{"formula": "hydroxylated rutile SnO2(110), with 4.7 terminal OH and 4.7 bridging OH per nm²", "case": "ordered monolayer of the aminosilane C22H49NSi (O-H* + R-SiMe2(NMe2) → O-SiMe2R* + HNMe2, R = octadecyl), grafting density 3.11 molecules/nm², 2 per simulation cell", "xc": "BEEF-vdW on rev-vdW-DF2 geometries", "remark": "not checked against measurements; sensitive to the slab's thickness", "energy change per molecule on reaction of the gas with the uncoated surface (negative if energy is released) [eV]": -1.22}
{"formula": "bare Ta(110)", "case": "ordered monolayer of the phosphonic acid C11H26NO3P (R-PO(OH)2 → RPO3H* + ½ H2, R = 11-aminoundecyl), 4.35 molecules per nm², 1 per cell", "xc": "rev-vdW-DF2", "remark": "not checked against measurements", "energy change per molecule on reaction of the gas with the uncoated surface (negative if energy is released) [eV]": -3.97, "ΔE_rxn per unit area (vs uncoated surface + gas, negative if exothermic) [eV/nm²]": -17.3, "bare-substrate work function [eV]": 4.98}
{"formula": "adsorbate-free α-Al2O3(1-102)", "case": "ordered monolayer of the sulfonic acid C6H6O3S (R-SO3H → RSO3* + H*, R = phenyl, H* on a surface anion), grafting density 4.11 molecules/nm², 2 per simulation cell", "xc": "r2SCAN+rVV10 on rev-vdW-DF2 geometries", "remark": "not checked against measurements", "energy change per molecule on reaction of the gas with the uncoated surface (negative if energy is released) [eV]": -3.98}
{"formula": "Au(111) (clean surface)", "case": "ordered monolayer of the phosphonic acid C6H2F5O3P (R-PO(OH)2 → RPO3H* + ½ H2, R = pentafluorophenyl), grafting density 3.92 molecules/nm², 2 per simulation cell", "xc": "r2SCAN+rVV10 on rev-vdW-DF2 geometries", "remark": "not checked against measurements; without the herringbone reconstruction", "energy change per molecule on reaction of the gas with the uncoated surface (negative if energy is released) [eV]": -1.04, "bare-substrate work function [eV]": 5.30}
{"formula": "bare CoSi2(111), ending in a Si-Co-Si trilayer", "case": "ordered monolayer of the thiol C8H18S (R-SH → RS* + ½ H2, R = octyl), grafting density 4.1 molecules/nm², 2 per simulation cell", "xc": "r2SCAN+rVV10 on rev-vdW-DF2 geometries", "remark": "not checked against measurements", "energy change per molecule on reaction of the gas with the uncoated surface (negative if energy is released) [eV]": -2.04, "bare-substrate work function [eV]": 5.34}
{"formula": "Ru(10-10) (clean surface)", "case": "ordered monolayer of the thiol C12H26S (R-SH → RS* + ½ H2, R = dodecyl), grafting density 3.49 molecules/nm², 2 per simulation cell", "xc": "rev-vdW-DF2", "remark": "not checked against measurements", "energy change per molecule on reaction of the gas with the uncoated surface (negative if energy is released) [eV]": -3.30, "ΔE_rxn per unit area (vs uncoated surface + gas, negative if exothermic) [eV/nm²]": -11.5, "bare-substrate work function [eV]": 5.03}
{"formula": "bare Ir(111)", "case": "ordered monolayer of the phosphonic acid C18H39O3P (R-PO(OH)2 → RPO3* + H2, R = octadecyl), 3.93 molecules per nm², 1 per cell", "xc": "rev-vdW-DF2", "remark": "not checked against measurements; a thicker slab probably binds a little more strongly", "energy change per molecule on reaction of the gas with the uncoated surface (negative if energy is released) [eV]": -2.33, "ΔE_rxn per unit area (vs uncoated surface + gas, negative if exothermic) [eV/nm²]": -9.2}
{"formula": "bare wurtzite ZnO(10-10)", "case": "ordered monolayer of the thiol C11H22S (R-SH → RS* + H*, R = undec-10-enyl, H* on a surface anion), grafting density 3.98 molecules/nm², 2 per simulation cell", "xc": "r2SCAN+rVV10 on rev-vdW-DF2 geometries", "remark": "not checked against measurements", "energy change per molecule on reaction of the gas with the uncoated surface (negative if energy is released) [eV]": -2.81}